Simulation summary

Cd4TeSe3 in I-42m, #121 | r2SCAN | ρ: 5.58 g/cc | decomposition energy (negative if stable): 8 meV atom⁻¹ | cohesive energy: 2.48 eV atom⁻¹
Sn5Mg2Te8 in P-3m1, #164 | r2SCAN | ρ: 5.50 g/cc | decomposition energy (negative if stable): 31 meV atom⁻¹ | cohesive energy: 2.96 eV atom⁻¹ | DOS(E_F): 0.29 per eV per atom
Bi18In4BeZr30N in P31m, #157 | PBEsol | ρ: 9.80 g/cc | decomposition energy (negative if stable): 26 meV atom⁻¹ | DOS(E_F): 0.50 per eV per atom
La13Cs11N2Se3S20 in P1, #1 | r2SCAN | ρ: 4.46 g/cc | decomposition energy (negative if stable): 28 meV atom⁻¹ | cohesive energy: 4.85 eV atom⁻¹
Cu2S in P-31c, #163 | r2SCAN | ρ: 5.92 g/cc | decomposition energy (negative if stable): 109 meV atom⁻¹ | cohesive energy: 3.69 eV atom⁻¹; vs experimental value: Cu2S (chalcocite, P21/c): density = 5.7 g/cm³ (given as specific gravity); Cu2S (phase not stated): cohesive energy = 3.55 eV per atom (heats of formation)
AlGeSbO6 in P42nm, #102 | r2SCAN | ρ: 5.93 g/cc | decomposition energy (negative if stable): -11 meV atom⁻¹ | cohesive energy: 5.17 eV atom⁻¹
CaB2C2 in I4/mcm, #140 | r2SCAN | ρ: 2.70 g/cc | decomposition energy (negative if stable): -71 meV atom⁻¹ | cohesive energy: 6.37 eV atom⁻¹
Zn2Ta3O5N3 in Cmc21 | PBEsol | ρ: 8.61 g/cc | decomposition energy (negative if stable): 113 meV atom⁻¹
Cu3Li3P2Se8 in I-43m, #217 | r²SCAN+rVV10 | ρ: 4.46 g/cc | decomposition energy (negative if stable): 89 meV atom⁻¹ | cohesive energy: 3.35 eV atom⁻¹
PdLiH in P4/mmm, #123 | r²SCAN+rVV10 | ρ: 6.35 g/cc | decomposition energy (negative if stable): 15 meV atom⁻¹ | cohesive energy: 3.19 eV atom⁻¹ | DOS(E_F): 0.14 per eV per atom
ZnS in P6422, #181 | r2SCAN | ρ: 4.56 g/cc | decomposition energy (negative if stable): 187 meV atom⁻¹ | cohesive energy: 3.01 eV atom⁻¹; vs experimental value: ZnS (hexagonal, P63mc): density = 4.089 g/cm³ (single crystal, 298 K); ZnS (phase not stated): cohesive energy = 145.8 kcal/mol, or 3.161 eV per atom (atomization energy per formula unit)
Ir20Ca9Ba in P-3m1, #164 | r2SCAN | ρ: 13.39 g/cc | decomposition energy (negative if stable): 33 meV atom⁻¹ | cohesive energy: 5.94 eV atom⁻¹ | DOS(E_F): 0.70 per eV per atom
PdSb32O47 in P1, #1 | HSEsol | ρ: 5.97 g/cc | decomposition energy (negative if stable): 29 meV atom⁻¹
SrCaO2 in I41/amd | r2SCAN | ρ: 4.27 g/cc | decomposition energy (negative if stable): 35 meV atom⁻¹ | cohesive energy: 5.45 eV atom⁻¹
AcSb2 in P4/nmm, #129, spin polarisation off | r2SCAN | ρ: 7.68 g/cc | cohesive energy: 3.71 eV atom⁻¹ | DOS(E_F): 0.962 per eV per atom
Mg11PdZr6O24 in Cm | r2SCAN | ρ: 4.00 g/cc | cohesive energy: 6.03 eV atom⁻¹